Simulation summary

Calculations on trigonal Sc8MoB12O3 [P-3m1] (spin-orbit: if heavy) with phonons alone in r2SCAN, at 300 K yield a phonon-limited electrical resistivity at 300 K of 53.39 micro-ohm cm and an electron MFP at 300 K (r²SCAN, incl. SOC correction if any) of 4.8 nm. Calculations on L12 Fe3Ga with phonons alone in PBEsol, with the spins held in order, at 300 K yield a phonon-limited electrical resistivity at 300 K of 21.61 micro-ohm cm and a phonon-limited electron mean free path at 300 K of 10.7 nm. With phonons alone in PBEsol, with the spins held in order, at 300 K, we obtain for Fe3Co2Ga3 [Cmmm] a phonon-limited electrical resistivity at 300 K of 25.29 micro-ohm cm and a phonon-limited electron mean free path at 300 K of 10.9 nm. With phonons alone in PBEsol, with the spins held in order, at 300 K, we obtain for cubic GaCr2Te4 [Fd-3m] a phonon-limited electrical resistivity at 300 K of 93.18 micro-ohm cm and a phonon-limited electron mean free path at 300 K of 5.8 nm.